DFT results

At the r2SCAN+U level, the (100) surface plane of Rb2NaMnO4 (space group P21/m) (terminated by Na over 2 O) shows a Δz of surface Na (positive away from the slab center) of -0.15 Å. According to r²SCAN, the (211) surface of YPd2O4 (space group I41/a) (ending in 2 O over YO) has a WF of 5.3 eV. According to r2SCAN+rVV10, Ca2RhB (space group C2/m) has a formation energy from the elements of -0.3 eV per atom. According to r²SCAN, the (10-11) surface of V5Ga2C3 (space group R-3m) (ending in Ga over V, V, C, C and V) has a WF of 4.3 eV.